First-principles data

hafnium zirconium nitride (HfZrN2) (P4/mmm) by DFT (r2SCAN) => electronic DOS in a window of about ±0.2 eV centered on the Fermi energy 0.309 states/eV per atom, mean carrier speed at the Fermi energy 10.14 10⁵ m/s
CoNiPAs (Pmm2), at 4 GPa by DFT (LDA) => electronic DOS in a window of about ±0.2 eV centered on the Fermi energy 0.591 states/eV per atom